NaAuS2O8 (P21/c), neutral S interstitial, 48-atom supercell, elemental reference states | r2SCAN | energy of formation: 1.8 eV
MnNiSn (F-43m), (110) surface, 4.1 Å film | HSE06 | calculated energy gap: 0.0 eV